formula & theory & heat of formation [eV atom⁻¹] \\
\hline
2Ha-TaSe₂ & optB86b-vdW & -0.8 \\